Formula	Space group	Case	Theory	Remark	Result
Hf1 Pt1 Se2 Te2	P3m1, No. 156	on the lattice of TiPtSe2Te2	r2SCAN+D3(BJ)	-	computed energy gap 0.00 eV
TiMnPtTl	F-43m	-	WC	doubtful	computed energy gap 0.00 eV
Ga1 Ir1 Rh1 Zn1	F4̄3m, No. 216	-	PET-OMat-S (machine-learned potential)	without LO-TO splitting	ω_max(Γ) 209 cm-1
Ni1 Pt2 Ti3	P2₁/m, No. 11	-	DFT (PBEsol)	-	frequency of the lowest Γ-point optical mode (negative values denote imaginary frequencies) 58.16 cm-1
Al1 Rh3	Pmmn, No. 59	on the lattice of Cu3Al	DFT (r2SCAN)	-	mean density of states in a window of roughly ±0.2 eV centred on EF 0.704 states/eV per atom
Ti5Al2CN2	R-3m	-	DFT (PBEsol)	-	E_f -1.21 eV/atom
Ca2CrO3Cl	P4/nmm	-	rVV10	-	E_f -2.71 eV/atom
Ba2 Bi1 K1 O5	Immm, No. 71	-0.5% biaxial strain in the (010) plane	hybrid DFT (HSE06)	doubtful	hole effective mass mh* harmonically averaged over directions 1.839 m_e